Computed values

| formula | space group | method | result | experiment |
|---|---|---|---|---|
| Ta2O5 | Cmmm | HSE06@PBE | theoretical bandgap energy 3.9 eV | Ta2O5 (phase not stated): band gap 4.1 eV (approximate value) |
| ordered InSe0.5S0.5 | R3m | r2SCAN+rVV10 | electron band mass 0.15 m_0 | - |